DFT results

compound & symmetry & functional & DOS within ~0.2 eV of E$_{F}$ [states/eV per atom] \\
\hline
Al$_{3}$RhRu$_{2}$ & P-3m1 & WC & 0.541 \\
TiScGe$_{4}$ & Amm2 & BEEF-vdW & 0.342 \\